Calculated properties

Within transition-state theory on r2SCAN+rVV10 (no better than guessing on published processes), the initial uptake of trichloro(cyclopentadienyl)hafnium with no inhibitor on amorphous Si3N4 with 4.3 NH2 and 4.3 NH per nm² versus amorphous SiO2 with 4.1 OH per nm² (precursor at 10 Pa) (remark: this method missed its lab check on sticking probabilities; first steps on ideal surfaces, not a film's selectivity; one patch of a glass that a learned potential made; the slab has a lower form; this approach missed its lab check on selectivity; uptake on SiO2 may be too low) is found to have a log10 of the uptake selectivity for Si3N4 over SiO2 (ratio of rates) at 150 °C of 0.4, a log10 of the uptake selectivity for Si3N4 over SiO2 (ratio of rates) at 250 °C of 0.5 and a log10 of the uptake selectivity for Si3N4 over SiO2 (ratio of rates) at 350 °C of 0.3.